Cd3Se2Te (space group P3m1), +1.5% biaxial strain in the (0001) plane by GGA-PBEsol -> min. optical phonon freq. at Γ (imag. as negative) 19.26 cm⁻¹
NaFePb2O6 (space group R3) by GGA-PBEsol (remark: doubtful) -> min. optical phonon freq. at Γ (imag. as negative) 95.53 cm⁻¹
SnGeSSe (space group R3m) by GGA-PBEsol (remark: doubtful: it relaxed to a cell whose proportions differ from the given one's by over 8%) -> min. optical phonon freq. at Γ (imag. as negative) 61.77 cm⁻¹
Lu3AgO6 (space group P-1) by GGA-PBEsol -> min. optical phonon freq. at Γ (imag. as negative) 86.18 cm⁻¹
Cr3N (space group P6322), -4.5% biaxial strain in the (0001) plane, other dimensions held by HSE12s -> min. optical phonon freq. at Γ (imag. as negative) 115.6 cm⁻¹
Ga₄NAs₂Sb (space group I4̄2m) by r²SCAN -> min. optical phonon freq. at Γ (imag. as negative) 85.29 cm⁻¹, average lattice thermal conductivity at room temperature 20.26 W/m·K, κ_lat ⊥ c at room temperature 21.35 W/m·K, c-axis κ_lat at room temperature 18.10 W/m·K, orientation-averaged phonon thermal conductivity at room temperature for isotopically pure material 20.74 W/m·K
Sc3ZrSb2 (space group P-4m2) by GGA-PBEsol -> min. optical phonon freq. at Γ (imag. as negative) 89.79 cm⁻¹, phonon-limited in-plane resistivity ρab at room temperature 35.54 μΩ·cm, c-axis resistivity due to electron-phonon scattering at room temperature 104.3 μΩ·cm, electron-phonon coupling strength λ 0.292, electronic MFP λe (T = 300 K) 4.404 nm
PtHf₂S₆ (space group P3̄m1), under uniaxial strain of -2% in the [112̄0] direction by rVV10 -> min. optical phonon freq. at Γ (imag. as negative) 21.65 cm⁻¹